DFT results

Pd2Al3 (P-3m1), free-standing 0.21 nm thick (11-20) film, 1 atomic layer, 300 K, current along [1-100] by RPBE on rescaled r2SCAN geometries (remark: not checked against measurements) → ballistic conductance per unit width 2.79 G₀/nm, ballistic Landauer conductance per cross-sectional area G/A 1.01 ×10¹⁵ S/m², specific ballistic conductance (G/A) divided by its bulk value 1.80, conductivity relative to bulk at the same constant relaxation time 1.34
cubic gold (#225), freestanding 1.19-nm-thick (111)-oriented thin film, 5 atomic layers, with 6.8 N atoms/nm² adsorbed in an ordered layer on the top face, 300 K, current along [1-21] by PBEsol on rescaled r2SCAN geometries (remark: not checked against measurements) → Sharvin conductance per unit width with E_F shifted by -0.2 eV 9.82 G₀/nm, Sharvin conductance per unit width with E_F shifted by -0.1 eV 9.96 G₀/nm, Sharvin conductance per unit width with E_F shifted by +0.1 eV 8.81 G₀/nm, Sharvin conductance per unit width with E_F shifted by +0.2 eV 7.91 G₀/nm
cubic copper (#225), freestanding 1.14-nm-thick (110)-oriented thin film, 9 atomic layers, with 5.5 Cl atoms/nm² adsorbed in an ordered layer on the top face, 300 K, current along [1-10] by r2SCAN (remark: not checked against measurements) → Sharvin conductance per unit width with E_F shifted by -0.2 eV 11.3 G₀/nm, Sharvin conductance per unit width with E_F shifted by -0.1 eV 12.7 G₀/nm, Sharvin conductance per unit width with E_F shifted by +0.1 eV 12.4 G₀/nm, Sharvin conductance per unit width with E_F shifted by +0.2 eV 11.3 G₀/nm
tetragonal tungsten disilicide (#139), freestanding 3.12-nm-thick (001)-oriented thin film, 24 atomic layers, both faces Si-terminated and cut 1.29 Å above the next W layer, 300 K, current along [010] by PBEsol on rescaled r2SCAN geometries (remark: not checked against measurements) → Sharvin conductance per unit width with E_F shifted by -0.2 eV 12.2 G₀/nm, Sharvin conductance per unit width with E_F shifted by -0.1 eV 10.1 G₀/nm, Sharvin conductance per unit width with E_F shifted by +0.1 eV 9.37 G₀/nm, Sharvin conductance per unit width with E_F shifted by +0.2 eV 11.1 G₀/nm
cubic osmium monosilicide (#221), freestanding 2.29-nm-thick (110)-oriented thin film, 11 atomic layers, 300 K, current along [001] by r2SCAN (remark: not checked against measurements) → ballistic conductance per unit width 16.2 G₀/nm, ballistic Landauer conductance per cross-sectional area G/A 0.549 ×10¹⁵ S/m², specific ballistic conductance (G/A) divided by its bulk value 1.27, conductivity relative to bulk at the same constant relaxation time 0.895
orthorhombic rhodium silicide (#62), freestanding 0.93-nm-thick (010)-oriented thin film, 6 atomic layers, 300 K, current along [100] by PBEsol + non-self-consistent spin-orbit coupling on rescaled r2SCAN geometries (remark: not checked against measurements) → ballistic conductance per unit width 2.74 G₀/nm, ballistic Landauer conductance per cross-sectional area G/A 0.230 ×10¹⁵ S/m², specific ballistic conductance (G/A) divided by its bulk value 1.95, conductivity relative to bulk at the same constant relaxation time 3.13
tetragonal Os-Al compound Os₂Al₃ (#139), freestanding 1.42-nm-thick (001)-oriented thin film, 10 atomic layers, both faces Al-terminated and cut 1.26 Å above the next Os layer, 300 K, current along [110] by PBEsol + non-self-consistent spin-orbit coupling on rescaled r2SCAN geometries (remark: not checked against measurements) → ballistic conductance per unit width 9.10 G₀/nm, ballistic Landauer conductance per cross-sectional area G/A 0.498 ×10¹⁵ S/m², specific ballistic conductance (G/A) divided by its bulk value 0.898, conductivity relative to bulk at the same constant relaxation time 1.24
orthorhombic zirconium disilicide (#63), freestanding 0.73-nm-thick (001)-oriented thin film, 4 atomic layers, 300 K, current along [1-10] by r2SCAN (remark: not checked against measurements) → Sharvin conductance per unit width with E_F shifted by -0.2 eV 4.51 G₀/nm, Sharvin conductance per unit width with E_F shifted by -0.1 eV 5.00 G₀/nm, Sharvin conductance per unit width with E_F shifted by +0.1 eV 4.37 G₀/nm, Sharvin conductance per unit width with E_F shifted by +0.2 eV 3.95 G₀/nm
cubic ruthenium monosilicide (#221), freestanding 1.44-nm-thick (110)-oriented thin film, 7 atomic layers, 300 K, current along [1-10] by PBEsol + non-self-consistent spin-orbit coupling on rescaled r2SCAN geometries (remark: not checked against measurements) → Sharvin conductance per unit width with E_F shifted by -0.2 eV 9.73 G₀/nm, Sharvin conductance per unit width with E_F shifted by -0.1 eV 8.90 G₀/nm, Sharvin conductance per unit width with E_F shifted by +0.1 eV 7.24 G₀/nm, Sharvin conductance per unit width with E_F shifted by +0.2 eV 6.84 G₀/nm
NbAs (I41md), free-standing 1.13 nm thick (112) film, 10 atomic layers, unlike faces with the top one Nb-terminated, with 3.2 Cl atoms/nm² adsorbed in an ordered layer on the top face, 300 K, current along [11-1] by r2SCAN (remark: not checked against measurements; magnetic here, unlike the bulk, perhaps spuriously; functionals differ widely on its moments; very sensitive to the Fermi level) → Sharvin conductance per unit width with E_F shifted by -0.2 eV 1.66 G₀/nm, Sharvin conductance per unit width with E_F shifted by -0.1 eV 0.748 G₀/nm, Sharvin conductance per unit width with E_F shifted by +0.1 eV 1.47 G₀/nm, Sharvin conductance per unit width with E_F shifted by +0.2 eV 2.84 G₀/nm
cubic platinum dialuminide (#225), freestanding 0.21-nm-thick (110)-oriented thin film, 1 atomic layer, 300 K, current along [001] by r2SCAN (remark: not checked against measurements) → Sharvin conductance per unit width with E_F shifted by -0.2 eV 2.13 G₀/nm, Sharvin conductance per unit width with E_F shifted by -0.1 eV 2.41 G₀/nm, Sharvin conductance per unit width with E_F shifted by +0.1 eV 2.91 G₀/nm, Sharvin conductance per unit width with E_F shifted by +0.2 eV 3.09 G₀/nm
AuAl2 (Fm-3m), free-standing 0.21 nm thick (110) film, 1 atomic layer, 300 K, current along [1-10] by PBEsol on rescaled r2SCAN geometries (remark: not checked against measurements) → Sharvin conductance per unit width with E_F shifted by -0.2 eV 3.83 G₀/nm, Sharvin conductance per unit width with E_F shifted by -0.1 eV 4.18 G₀/nm, Sharvin conductance per unit width with E_F shifted by +0.1 eV 4.65 G₀/nm, Sharvin conductance per unit width with E_F shifted by +0.2 eV 4.61 G₀/nm
cubic Pt-Al compound PtAl (#198), freestanding 3.1-nm-thick (110)-oriented thin film, 54 atomic layers, both faces Al-terminated and cut 0.65 Å above the next Al/Pt layer, 300 K, current along [001] by PBEsol on rescaled r2SCAN geometries (remark: not checked against measurements) → ballistic conductance per unit width 9.85 G₀/nm, ballistic Landauer conductance per cross-sectional area G/A 0.246 ×10¹⁵ S/m², specific ballistic conductance (G/A) divided by its bulk value 1.18, conductivity relative to bulk at the same constant relaxation time 0.883
cubic platinum (#225), freestanding 0.68-nm-thick (111)-oriented thin film, 3 atomic layers, with 7.5 N atoms/nm² adsorbed in an ordered layer on the top face, 300 K, current along [10-1] by r2SCAN on rescaled PBEsol geometries (remark: not checked against measurements) → ballistic conductance per unit width 7.97 G₀/nm, ballistic Landauer conductance per cross-sectional area G/A 0.904 ×10¹⁵ S/m², specific ballistic conductance (G/A) divided by its bulk value 0.445, conductivity relative to bulk at the same constant relaxation time 0.282, fraction of the adsorbate-free film's ballistic conductance along the same lattice direction 0.502
hexagonal molybdenum phosphide (#187), freestanding 1.13-nm-thick (11-20)-oriented thin film, 7 atomic layers, with 5.6 Cl atoms/nm² adsorbed in an ordered layer on the top face, 300 K, current along [1-100] by PBEsol + non-self-consistent spin-orbit coupling on rescaled r2SCAN geometries (remark: not checked against measurements; functionals differ widely on its moments; the adsorbed atoms are so close that they probably repel and overlap; run without spin, though it may be magnetic) → Sharvin conductance per unit width with E_F shifted by -0.2 eV 3.56 G₀/nm, Sharvin conductance per unit width with E_F shifted by -0.1 eV 3.77 G₀/nm, Sharvin conductance per unit width with E_F shifted by +0.1 eV 3.92 G₀/nm, Sharvin conductance per unit width with E_F shifted by +0.2 eV 4.55 G₀/nm
tetragonal copper dialuminide (#140), freestanding 1.1-nm-thick (100)-oriented thin film, 11 atomic layers, both faces Al-terminated and cut 1.09 Å above the next Al layer, with 3.5 F atoms/nm² adsorbed in an ordered layer on the top face, 300 K, current along [010] by PBEsol on rescaled r2SCAN geometries (remark: not checked against measurements; partly reconstructed from the ideal cut) → Sharvin conductance per unit width with E_F shifted by -0.2 eV 9.98 G₀/nm, Sharvin conductance per unit width with E_F shifted by -0.1 eV 10.4 G₀/nm, Sharvin conductance per unit width with E_F shifted by +0.1 eV 10.1 G₀/nm, Sharvin conductance per unit width with E_F shifted by +0.2 eV 10.2 G₀/nm
orthorhombic platinum silicide (#62), freestanding 1.68-nm-thick (100)-oriented thin film, 24 atomic layers, both faces Si-terminated and cut 0.96 Å above the next Pt layer, 300 K, current along [001] by PBEsol + non-self-consistent spin-orbit coupling on rescaled r2SCAN geometries (remark: not checked against measurements) → ballistic conductance per unit width 6.92 G₀/nm, ballistic Landauer conductance per cross-sectional area G/A 0.320 ×10¹⁵ S/m², specific ballistic conductance (G/A) divided by its bulk value 0.820, conductivity relative to bulk at the same constant relaxation time 0.570
hexagonal niobium disilicide (#180), freestanding 0.37-nm-thick (10-10)-oriented thin film, 5 atomic layers, both faces Si-terminated and cut 0.66 Å above the next Si layer, 300 K, current along [0001] by PBEsol + non-self-consistent spin-orbit coupling on rescaled r2SCAN geometries (remark: not checked against measurements) → ballistic conductance per unit width 1.84 G₀/nm, ballistic Landauer conductance per cross-sectional area G/A 0.388 ×10¹⁵ S/m², specific ballistic conductance (G/A) divided by its bulk value 1.11, conductivity relative to bulk at the same constant relaxation time 1.22
Ru2Al3 (I4/mmm), free-standing 1.26 nm thick (101) film, 21 atomic layers, both faces Al-terminated and cut 0.58 Å above the next Al layer, 300 K, current along [1-1-1] by RPBE on rescaled r2SCAN geometries (remark: not checked against measurements) → Sharvin conductance per unit width with E_F shifted by -0.2 eV 4.91 G₀/nm, Sharvin conductance per unit width with E_F shifted by -0.1 eV 5.60 G₀/nm, Sharvin conductance per unit width with E_F shifted by +0.1 eV 4.84 G₀/nm, Sharvin conductance per unit width with E_F shifted by +0.2 eV 4.00 G₀/nm
Ru (P63/mmc), free-standing 1.17 nm thick (10-10) film, 10 atomic layers, both faces Ru-terminated and cut 0.78 Å above the next layer, with 8.7 H atoms/nm² adsorbed in an ordered layer on the top face, 300 K, current along [1-210] by PBEsol on rescaled r2SCAN geometries (remark: not checked against measurements; functionals differ widely on its moments) → Sharvin conductance per unit width with E_F shifted by -0.2 eV 19.6 G₀/nm, Sharvin conductance per unit width with E_F shifted by -0.1 eV 19.9 G₀/nm, Sharvin conductance per unit width with E_F shifted by +0.1 eV 19.4 G₀/nm, Sharvin conductance per unit width with E_F shifted by +0.2 eV 19.5 G₀/nm
ZrN (Fm-3m), free-standing 3.04 nm thick (111) film, 23 atomic layers, both faces Zr-terminated, 300 K, current along [10-1] by PBEsol + non-self-consistent spin-orbit coupling on rescaled r2SCAN geometries (remark: not checked against measurements; functionals differ widely on its moments; run without spin, though it may be magnetic) → Sharvin conductance per unit width with E_F shifted by -0.2 eV 25.3 G₀/nm, Sharvin conductance per unit width with E_F shifted by -0.1 eV 27.4 G₀/nm, Sharvin conductance per unit width with E_F shifted by +0.1 eV 28.4 G₀/nm, Sharvin conductance per unit width with E_F shifted by +0.2 eV 29.9 G₀/nm
cubic Mo-Al compound Mo₃Al (#223), freestanding 0.61-nm-thick (110)-oriented thin film, 7 atomic layers, both faces Mo-terminated and cut 0.87 Å above the next Al layer, 300 K, current along [1-10] by RPBE on rescaled r2SCAN geometries (remark: not checked against measurements; functionals differ widely on its moments) → ballistic conductance per unit width 4.34 G₀/nm, ballistic Landauer conductance per cross-sectional area G/A 0.545 ×10¹⁵ S/m², specific ballistic conductance (G/A) divided by its bulk value 1.11, conductivity relative to bulk at the same constant relaxation time 0.433, ratio of majority-spin to total ballistic conductance 49 %
cubic iridium (#225), freestanding 3.11-nm-thick (111)-oriented thin film, 14 atomic layers, with 7.8 N atoms/nm² adsorbed in an ordered layer on the top face, 300 K, current along [10-1] by RPBE on rescaled r2SCAN geometries (remark: not checked against measurements) → Sharvin conductance per unit width with E_F shifted by -0.2 eV 58.3 G₀/nm, Sharvin conductance per unit width with E_F shifted by -0.1 eV 59.2 G₀/nm, Sharvin conductance per unit width with E_F shifted by +0.1 eV 57.0 G₀/nm, Sharvin conductance per unit width with E_F shifted by +0.2 eV 56.8 G₀/nm
tetragonal tantalum phosphide (#109), freestanding 1.14-nm-thick (001)-oriented thin film, 8 atomic layers, unlike faces with the top one Ta-terminated, with 9 F atoms/nm² adsorbed in an ordered layer on the top face, 300 K, current along the more conductive in-plane <100> axis by RPBE on rescaled r2SCAN geometries (remark: not checked against measurements) → ballistic conductance per unit width 6.92 G₀/nm, ballistic Landauer conductance per cross-sectional area G/A 0.467 ×10¹⁵ S/m², specific ballistic conductance (G/A) divided by its bulk value 9.26, conductivity relative to bulk at the same constant relaxation time 8.10